Calculated properties

We ran PBEsol on HSE06 geometries on a complex of the Al vacancy and a substitutional Y impurity at the Al site (V_Al–Y_Al) in AlN (charge -1, spin 1, about Cs symmetry, nucleus: N with 3 Al at 1.86 to 1.88 Å, with the most spin, mean of 2 alike) and found that its isotropic ¹⁴N hyperfine coupling a is 10.7 MHz, its axial ¹⁴N hyperfine coupling b (A∥ = a + 2b) is 14.2 MHz, its quadrupole coupling eQVzz/h of ¹⁴N is 3.95 MHz and its net spin on the atom (in its Voronoi cell) is 0.633 electrons.
We ran PBEsol on HSE06 geometries on a complex of the N vacancy and a substitutional Be impurity at the B site (V_N–Be_B) in h-BN (space group No. 194) (at the measured lattice, charge -1, spin 1/2, about C2v symmetry, nucleus: N with 3 B at 1.44 to 1.45 Å, 4.09 Å from the atom with the most spin, mean of 2 alike) and found that its isotropic ¹⁴N hyperfine coupling a is 1.38 MHz, its axial ¹⁴N hyperfine coupling b (A∥ = a + 2b) is 0.41 MHz, its quadrupole coupling eQVzz/h of ¹⁴N is 0.11 MHz and its net spin on the atom (in its Voronoi cell) is 0.008 electrons.
When a substitutional Ca impurity at the Ga site (Ca_Ga) in GaN (charge 0, spin 1/2, about Cs symmetry, nucleus: N with 4 Ga at 1.93 to 1.96 Å, 2.89 Å from the atom with the most spin, mean of 2 alike) is calculated with r²SCAN on HSE06 geometries (remark: in a test radical the isotropic part was over 25% off the all-electron value), the isotropic ¹⁴N hyperfine coupling a is 4.71 MHz and the axial ¹⁴N hyperfine coupling b (A∥ = a + 2b) is 3.70 MHz.